Simulation summary

[GGA-PBEsol] Co₄Ga₃Ge in R3̄m: polycrystalline transverse sound velocity = 2.791 km/s, Debye temperature derived from elastic moduli = 412.6 K
[PET-OMat-S (machine-learned potential)] Na2SnSeTe in P21/m: wavenumber of the lowest-lying optical phonon at the Brillouin zone centre (negative if imaginary) = 38.73 cm^-1
[r2SCAN+rVV10] NaLiSn₄Cl₁₀ in I422 (remark: doubtful: it includes the strain energy of another functional's geometry): heat of formation = -1.35 eV/atom
[mBJ] Li₂PbSnS₂Se₂ in P2: theoretical Eg^dir = 2.716 eV
[HSE06 hybrid DFT] SrVF₆ in C2/m, keeping the SrMoF₆ lattice: largest on-site spin moment = 0.965 μ_B
[PET-MAD-S 1.6 (machine-learned potential)] SrCuBi in P6̄m2: wavenumber of the lowest-lying optical phonon at the Brillouin zone centre (negative if imaginary) = 80.90 cm^-1
[SCAN] Sn3PtS7Te in R3m, +3% uniaxial strain along [0001]: me* = 0.58 m₀
[GGA-PBEsol] CrAg3 in I4/mmm: heat of formation = 0.31 eV/atom
[PBEsol+SOC] MnPtCu₂ in P4/mmm: total magnetic moment per atom = 1.13 μB per atom
[GGA-PBEsol] Ru₂BiO₆ in P3̄1m, under biaxial strain of +3% in the (0001) plane: average volume per atom = 12.6 Å3/atom
[r2SCAN+D3(BJ)] HfZrSn₂S₈ in P2/m, +6.75% shear deformation between [100] and [010]: theoretical VBM–CBM gap = 0.36 eV
[HSE06+D3(BJ)] C8H6Se2 in P21/c: theoretical VBM–CBM gap = 3.17 eV